Simulation summary

Calculations on the aqueous conversion of [Ti(H3SiO4)(OH)5]²⁻ (octahedral, singlet, ligand bound by 1 O, protonated at O ×3) to [TiO(H3SiO4)(OH)3]²⁻ (square pyramidal, singlet, ligand bound by 1 O, protonated at O ×3) (balanced by liquid water; ligand, in any protonation state: silicate) with LC-ωPBE-D3(BJ)/SMD//B3LYP-D4 with no outer waters (remark: not checked against measurements) yield a standard-state Gibbs free energy change (25 °C) of -27.4 kJ/mol.
With ωB97M-V/SMD//B3LYP-D4 with no outer waters, we obtain for the aqueous conversion of [Ge(C3H3O4)(OH)3] (tetrahedral, singlet, ligand bound by 1 carboxyl O, protonated at carboxyl O) to [Ge(C3H2O4)(OH)2(H2O)] (trigonal bipyramidal, singlet, ligand bound by 2 carboxyl O) (balanced by liquid water; ligand, in any protonation state: malonate) (remark: not checked against measurements) a standard-state Gibbs free energy change (25 °C) of 13.1 kJ/mol.